GaAl2VO6 [#146]
functional: r2SCAN+U
maximum phonon frequency: 783 cm^-1
frequency of the uppermost LO branch as q → 0: 783 cm^-1
first moment of the normalized phonon density of states: 437 cm^-1
Debye temperature from the first moment of the phonon density of states: 837 K
largest phonon band gap: 14 cm^-1
E_ZPE: 81.2 meV/atom